DFT (PBE) gives ordered In0.5Ga0.5As0.5Sb0.5 (P3m1) a single-crystal elastic constant C44 of 20.60 GPa, a Poisson's ratio ν_H in the Hill approximation of 0.272, a H_V (empirical estimate) of 3.653 GPa, a polycrystalline longitudinal sound velocity of 3.822 km s⁻¹, a S-wave velocity of the polycrystalline material of 2.139 km s⁻¹ and a Debye temperature derived from elastic moduli of 228.3 K.
PET-OMat-S (machine-learned potential) gives WMoO6 (P4/mmm) a wavenumber of the lowest-lying optical phonon at the Brillouin zone centre (negative if imaginary) of -314.8 cm-1.